Within TM, a substitutional In impurity at the Sb site in HfTiSb (space group P4/nmm, No. 129) (1 in every 8 substituted) (remark: doubtful: it includes the strain energy of another functional's geometry) is found to have a substitutional energy of 1.37 eV.

Within DFT (PBEsol), Ag3Sc2AlO6 (space group C2/m) is found to have a me* of 0.55 m_e.

Within DFT (PBEsol), a neutral Cu-on-Ge antisite (site 1 of 2) in Ba₂CuGe₃ (space group Fmmm, No. 69) (24-atom supercell) is found to have a DOS within ~0.4 eV of EF of 0.484 states/eV per atom.

Within DFT (r2SCAN), a neutral missing Cu atom in Ir₄Cu₃O₁₂ (space group Im3̄, No. 204) (38 atoms per supercell, pure elements as reference) is found to have a formation energy of 2.01 eV.